InN (11-20) surface, otherwise clean, reaction H* + H* → H2(g) (recombinative desorption) at two bonded surface atoms (In-H and N-H), cell cross-section 1.40 nm² parallel to the surface by transition-state theory on rev-vdW-DF2//r2SCAN+rVV10 (remark: r2SCAN+rVV10 missed its lab check on barriers) -> log10 of the rate constant in s⁻¹ at 400 °C -1.1, log10 of the rate constant in s⁻¹ at 550 °C 1.5, log10 of the rate constant in s⁻¹ at 700 °C 3.3
Ge(111) capped by a monolayer of H, one on each topmost Ge, etch step (*Ge)SiHCl2 + H(g) → *Ge• + SiH2Cl2(g) (H• breaking the last Si-Ge back bond, from the Si side), simulation cell with a 1.25 nm² cross-section parallel to the surface by RPBE//r2SCAN+rVV10 (remark: not checked against measurements; its electronic state is in doubt) -> reaction energy from the separated reactants to the separated products -1.97 eV, ΔE from separated reactants to adsorbed products, prior to desorption -1.85 eV, product desorption energy -0.12 eV
a Si vacancy near the interface of SiO2 on 4H-SiC(1-100), 5.6 Å into the 4H-SiC from interface 2, at a site bonded to 4 C by TASK (remark: one site in one model; the defect moves or rebonds away from this site; the same calculation in HSE06 missed its lab check) -> (+2/+1) charge transition level above the VBM of 4H-SiC 1.02 eV, (+1/-1) charge transition level above the VBM of 4H-SiC 1.38 eV
initially bare amorphous InGaZnO4, then modified (added HCl: 3.4 per nm²), recoil ejection of Cl from the surface, kick along the outward normal to the Cl atom, which has 1 Cl-In bond to the surface and lies 0.01 Å below the highest atom, 1.16 nm² cell at 0 K by r2SCAN+rVV10 on r2SCAN geometries (remark: not checked against measurements; a learned potential made the glass) -> E_removal (neutral Cl to infinite separation, unrelaxed) 4.15 eV
amorphous In-Ga-Zn oxide (In:Ga:Zn = 2:1:3), In atom (bonded to 5 O at 2.10 to 2.54 Å), defect-free, quenched sample 4 by HSE06 on r2SCAN geometries (remark: such values missed their lab check, which had only other elements; a learned potential made the glass) -> ¹¹⁵In quadrupolar coupling constant C_Q -89 MHz
HCHO adsorbed on Ru(0001) precovered with 2.5 acac per nm², 1.59 nm² cell, acac: acetylacetonate by r2SCAN+rVV10//rev-vdW-DF2 (remark: the same calculation in rev-vdW-DF2 missed its lab check on clean surfaces) -> Ead (negative = bound) -1.51 eV
hafnium silicate (I41/amd), F–vacancy complex (F_O–Va_O), charge -2, spin 1/2, about Cs symmetry, nucleus: Hf with 6 O at 2.09 to 2.33 Å and 1 F at 2.23 Å, 3.4 Å from the atom with the most spin by PBEsol on HSE06 geometries (remark: hardly checked against measurements for such a metal; the orbital term is left out, and may be large; the isotropic part lacks core polarization) -> isotropic component of the ¹⁷⁷Hf hyperfine tensor -11.3 MHz, ¹⁷⁷Hf anisotropic hyperfine parameter b (A∥ = a + 2b) -1.15 MHz
α-cristobalite SiO2 (101) with silanol number αOH = 4.9 nm⁻² (single silanols), W atom (bonded to 2 O and 2 Cl, and to O of the surface) of intact adsorbed WO2Cl2, θ = 0.61 nm⁻² by PBEsol ΔSCF on r2SCAN+rVV10 geometries (remark: not checked against measurements; less sure for a transition metal in a compound) -> W 4f7/2 core-level shift relative to W bonded to 2 O and 2 Cl in gas-phase WO2Cl2 -0.72 eV
amorphous Ga-Zn oxide (Ga:Zn = 1:5), Zn atom (bonded to 4 O at 1.90 to 2.03 Å) (the lower in coupling of 2 such), defect-free, quenched sample 4 by DFT (r2SCAN) (remark: such values missed their lab check; a learned potential made the glass; the sign means little, as η is near 1) -> ⁶⁷Zn NMR quadrupolar coupling parameter C_Q -21.9 MHz, EFG asymmetry parameter η 0.91
gaseous RuO2F2, name: difluorodioxoruthenium by G0W0@ωB97X-D3(BJ)//ωB97X-D3(BJ) (remark: not checked against measurements) -> binding energy of occupied level 7, counted from the highest, with levels of like energy grouped 15.5 eV, binding energy of occupied level 8, counted from the highest, with levels of like energy grouped 17.1 eV, binding energy of occupied level 9, counted from the highest, with levels of like energy grouped 17.3 eV, binding energy of occupied level 10, counted from the highest, with levels of like energy grouped 17.5 eV, binding energy of occupied level 11, counted from the highest, with levels of like energy grouped 18.0 eV, binding energy of occupied level 12, counted from the highest, with levels of like energy grouped 30.6 eV
MoOCl3 on the (110) surface of molybdenum precovered with 10.7 CO species per nm², 1.12 nm² of surface per periodic cell by RPBE//rev-vdW-DF2 (remark: the same calculation in rev-vdW-DF2 missed its lab check on clean surfaces; an adsorbed state may be short-lived; it may split as it lands) -> Ead (negative = bound) 2.69 eV, change in adsorption energy relative to the clean surface (positive = weaker binding) 5.87 eV
Si–N bond-breaking reaction between HF2⁻ and a cluster mimicking silicon nitride (SiF3-NHSiH3) under aqueous conditions, explicit solvation by 4 further H2O, 1 mol dm⁻³ etchant, by an associative mechanism by ωB97M-V/SMD//B3LYP-D4 (remark: this method missed its lab check) -> electronic energy of the pre-reaction complex with respect to the separated reactants -24.5 kJ mol⁻¹, TS1 electronic energy relative to infinitely separated reactants (Si-F bond forming, H transferring) -27.5 kJ mol⁻¹, ΔE_elec of the first intermediate (adduct) vs. separated reactants -85.3 kJ mol⁻¹, Eel(TS2, H transfer) − Eel(separated reactants) -64.3 kJ mol⁻¹, ΔE_elec of INT2 (adduct) vs. separated reactants -73.2 kJ mol⁻¹, electronic energy of the third transition state (formation of the Si–O bond) with respect to the isolated reactants -74.1 kJ mol⁻¹
second transition state in the aqueous cleavage of the Si-F bond of Si(OH)3-F by OH⁻, 1 further explicit water, etchant at 1 mol/L, associative path; at this point: Si-F breaks by ωB97M-V/SMD//B3LYP-D4 -> Si-F WBO (bond to leaving group) 0.20, charge of the central Si in Knizia's intrinsic atomic orbital scheme 1.92 e, leaving F atom charge (IAO) -0.72 e
slab model of the monoclinic Hf0.5Zr0.5O2 (001) surface (P21/c, free-standing, 6 cation layers), Hf and Zr in alternate planes, 2×1 cell, bare, doped with 1 Zn for Hf and 1 O vacancy per 53 Å² cell, dopants in the middle layers by r2SCAN+rVV10 (remark: not checked against measurements) -> mean Δ bond vector, doped vs undoped, cation layer 1 from the face with the higher undoped vacuum level 0.25 Å, mean Δ bond vector, doped vs undoped, cation layer 2 from the face with the higher undoped vacuum level 0.33 Å, mean Δ bond vector, doped vs undoped, cation layer 3 from the face with the higher undoped vacuum level 0.50 Å, mean Δ bond vector, doped vs undoped, cation layer 4 from the face with the higher undoped vacuum level 0.24 Å, mean Δ bond vector, doped vs undoped, cation layer 5 from the face with the higher undoped vacuum level 0.09 Å, mean Δ bond vector, doped vs undoped, cation layer 6 from the face with the higher undoped vacuum level 0.05 Å
tantalum nitride (P-6m2), (11-20) facet, WC-type, stepped cut, slab 16.1 Å, a × b = 2.88 × 10.17 Å, one face, highest-lying N atom by DFT (r2SCAN) (remark: r2SCAN probably overstates the clean faces' magnetism) -> q_Bader -1.52 e, d_min(N-Ta) 1.981 Å, atomic magnetic moment 0.00 μB
free-standing (101) slab of tetragonal (P42/nmc) HfO2 with 5 cation layers, indexed with a = 3.6 Å, b = 3.6 Å, c = 5.2 Å, coverage of 1 HF per 45 Å² on each surface by one-shot HSE06 on r2SCAN+rVV10 orbitals and geometries (remark: not checked against measurements; the bare film is only metastable) -> ΔE_ads per HF vs. the bare slab (exothermic if negative) -2.271 eV
HZO (P21), Ag interstitial defect, alloy with an ordered atomic arrangement by hybrid DFT (HSE06) (remark: a lower state may be missing; the carriers may be the host's own; less sure for a partly filled d or f shell; the host's gap may be too narrow; the guest may have taken a host atom's site; this method missed its lab check) -> (-/+) charge transition level above the VBM 4.34 eV, (-/+) charge transition level below the CBM 1.39 eV
Ta4N5 (I4/m), Hf substitutional on Ta, chemical potentials bounded by the elemental phases or spontaneous vacancy formation, competing compounds not considered by RPBE on r2SCAN geometries (remark: not checked against measurements) -> Hf impurity formation energy in the Ta-rich limit, referenced to bulk Hf -1.25 eV, Hf impurity formation energy in the N-rich limit, referenced to bulk Hf -3.02 eV
bare MgO (100) substrate, C atom (bonded to 3 H and C; one of 3 alike) of intact adsorbed GaEt3, θ = 0.71 nm⁻² by HSE06 ΔSCF on r2SCAN+rVV10 geometries (remark: its lab check passed, but had no case like this) -> binding energy Eb of the carbon 1s level with respect to the vacuum level of the surface without adsorbates (calibrated to one measured line) 289.09 eV
the sublimation 2 BiBr3(s) → Bi2Br6(g), layered structure, space group C2/m, 2 formula units per primitive cell by r2SCAN-D4//rev-vdW-DF2 (remark: the same calculation in rev-vdW-DF2 missed its lab check on differences between like compounds) -> ΔE_sub (static, no vibrations) 199.4 kJ mol⁻¹, ΔH_sub(298 K) 194.6 kJ mol⁻¹
gas-phase oxidative addition Rh(EtCp)(CO) + H2S → RhH(EtCp)(SH)(CO) by r2SCAN-D4//ωB97X-D3(BJ) (remark: the same calculation in ωB97M-V missed its lab check on transition metals' reaction enthalpies) -> heat of reaction ΔH at 298 K -172.1 kJ mol⁻¹
ferroelectric LiTaO3 (R3c), Cu on Ta's site by hybrid DFT (HSE06) -> nearest-neighbour Cu–O distance, charge state -2 1.97 Å, displacement of Cu from the lattice site in charge state -2 0.08 Å, nearest-neighbour Cu–O distance, charge state -3 2.00 Å, displacement of Cu from the lattice site in charge state -3 0.10 Å, nearest-neighbour Cu–O distance, charge state -4 2.11 Å, displacement of Cu from the lattice site in charge state -4 0.08 Å
diamond(001)-2×1, clean, neutral S atom on C's site, cell cross-section 1.01 nm² parallel to the surface by r2SCAN+rVV10 (remark: this method missed its lab check; a carrier lies partly on the slab's underside; its electronic state is in doubt; the reference's carrier lies at the surface, so it depends on that one's depth) -> segregation energy from the ninth to the top atomic layer, negative if favourable -10.22 eV, segregation energy from layer 9 to layer 3 (between dimer rows), negative if favorable -3.80 eV, third-layer segregation energy under a dimer row, referenced to the ninth layer, negative if favourable -3.78 eV, E_seg, 9th → 4th layer, between dimer rows (negative if favorable) -2.73 eV, segregation energy from the ninth to the fourth atomic layer (under a dimer row), negative if favourable -1.77 eV, E(layer 6) − E(layer 9) -0.71 eV
near-interface V_As in a pseudomorphic In0.5Al0.5As/In0.5Ga0.5As(001) heterostructure, 3.7 angstroms inside the In0.5Ga0.5As from interface 1, at a site with 2 Ga and 2 In bonds by TASK (remark: one site in one model; not converged with the cell's size; the same calculation in HSE06 missed its lab check) -> +1/-1 CTL relative to the In0.5Ga0.5As VBM 0.70 eV